DFT results

When the (10-10) surface of Y6GaAs2 in P-62m (13.6 Å film) is calculated with HISS, the electron work function is 2.88 eV.
We ran PBEsol+U on Cd_Ti in geikielite (MgTiO3) in R-3 (x_Cd = 25%) and found that its total magnetic moment per cell is 1.998 μB and its largest single-site spin moment (m_max) is 0.359 μB.
We ran DFT-HSE06 on Ba2SnSiS6 in C2 and found that its average volume per atom is 27.5 Å^3/atom.
We ran r²SCAN+rVV10 on Cl_Se (site 2 of 3) in ZrMoSe3Te in P3m1 (substitution level 1/12) and found that its N(E) within ~0.4 eV of EF is 0.496 states/eV per atom.
When InBi(1 0 0) surface in P4/nmm (film thickness 12.2 Å) is calculated with DFT (LDA), the electron work function is 4.33 eV.
When B substituting for Be in orthorhombic BeSiN2 in Pna21 (1 in 8) is calculated with DFT-r2SCAN, the lattice parameter a is 4.938 Å, the unit cell dimension b is 5.699 Å, the unit-cell edge length c is 4.682 Å, the doped-site bond distance d_avg, averaged over the 4 nearest neighbours is 1.628 Å and the relative variation of the volume per atom is -1.201 %.
When Pd6CuAs in I4/mmm is calculated with PET-MAD-S 1.6 (machine-learned potential) (remark: without LO-TO splitting), the highest Γ-point phonon frequency is 225 1/cm.
When C7NH3Se in P1 is calculated with r²SCAN+rVV10 (remark: doubtful: it includes the strain energy of another functional's geometry), the heat of formation is 0.08 eV per atom.
When Au3Cu3Ga(0001) surface in P63/m (film thickness 4.5 Å) is calculated with DFT-r2SCAN, the N(E) within ~0.2 eV of EF is 0.307 states/eV per atom.
When Ti3NTe in Cmcm is calculated with vdW-DF3-opt2, the N(E) within ~0.4 eV of EF is 0.723 states/eV per atom.
When a sheet of InGaS2 in Cm (1L) is calculated with r²SCAN+D3(BJ), the heat of formation is -0.62 eV per atom.
When V_Te× (site 3 of 9) in a sheet of Sc2Bi2Sb2Te9 (30 atoms per supercell, pure elements as reference) is calculated with MS1 (remark: doubtful: it includes the strain energy of another functional's geometry), the formation energy is 1.97 eV.
When Sc3Co2Pd in P4/mmm is calculated with DFT-PBEsol, the average volume per atom is 15.5 Å^3/atom.
When In2Ga3PSb4(11-20) surface in R3m (film thickness 8.7 Å) is calculated with DFT-HSE06, the electron affinity χ is 3.68 eV.
We ran DFT (LDA) on NaSO2Br in P21/m and found that its calculated band gap Eg is 1.62 eV.
When Ir3CuAl4(1 1 0) surface in P4/mmm (film thickness 4.2 Å) is calculated with DFT-HSE06 (remark: doubtful: it includes the strain energy of another functional's geometry), the specific surface energy is 2.11 J m⁻².